Calculated properties

Q: What does HSE06 on r2SCAN geometries give for a Zn atom (bonded to 4 O; 3.43 Å from the defect) at an O vacancy holding two H (charge 0; as two H on metals; the missing O was bonded to 1 Ga and 3 Zn; nearest metals Ga at 1.6 Å, Zn at 2.1 Å, Zn at 2.2 Å, Zn at 2.7 Å and Zn at 3.4 Å) in amorphous In-Ga-Zn oxide (In:Ga:Zn = 1:3:6) (remark: such values missed their lab check; a learned potential made the glass)?
A: The quadrupole coupling C_Q of ⁶⁷Zn is 18.8 MHz.

Task: estimate the r²SCAN result for a Zn atom (bonded to 4 O; 3.60 Å from the defect) at an O vacancy (charge 0; the missing O was bonded to 1 Ga and 3 Zn; nearest metals Zn at 1.5 Å, Zn at 1.6 Å, Zn at 1.6 Å, Ga at 2.6 Å and Zn at 3.2 Å) in amorphous Ga-Zn-O with Ga:Zn = 1:5 (remark: such values missed their lab check; a learned potential made the glass).
Answer: quadrupole coupling C_Q of ⁶⁷Zn -15.5 MHz and field-gradient asymmetry η 0.59